compound & space group & method & absorption cross section per unit volume of a small sphere in water from 400 to 700 nm [μm²/μm³] & absorption cross section per unit volume of a small sphere in water from 700 to 1350 nm [μm²/μm³] \\
\hline
CaAg6Ga4 & P-6m2 & r2SCAN & 20 & 2.7 \\